1. cobalt metal (Co) in Fm3̄m, (110)-oriented surface, 4.9 Å thin film: DFT (PBEsol) surface energy γ 2.86 J/m2; vs measured: Co (Fm-3m): mean surface energy = 2.282 J/m² (high temperature, near melting point)
2. SnGe₂O₆(001) surface in C2/c, 10.6 Å thin film: DFT (PBE) (remark: doubtful: it includes the strain energy of another functional's geometry) surface energy γ 1.18 J/m2
3. PbF2 in Fm-3m, (111) surface, 6.9 Å film: rSCAN (remark: doubtful: it includes the strain energy of another functional's geometry) surface energy γ 0.23 J/m2
4. h-scandium(III) nitride(112̄0) surface in P6₃/mmc, 5.5 Å thin film: LAK (remark: doubtful: it includes the strain energy of another functional's geometry) surface energy γ 1.57 J/m2
5. YSc4N5 in I4/m, (001) surface, 9.1 Å film: DFT (r2SCAN) surface energy γ 1.23 J/m2
6. SnSiO4 in Cmmm, (010) surface, 6.4 Å film: DFT (PBEsol) surface energy γ 1.07 J/m2
7. β-brass (CuZn) in Pm-3m, (110) surface, 4.2 Å film: DFT (PBE) surface energy γ 1.05 J/m2
8. 2H-gallium monophosphide(101̄0) surface, 13.3 Å thin film: PET-MAD-S 1.6+D3(BJ) (machine-learned potential) surface energy γ 0.94 J/m2; vs measured: GaP (zinc-blende, F-43m): surface energy = 1.9 J/m² ((110) face)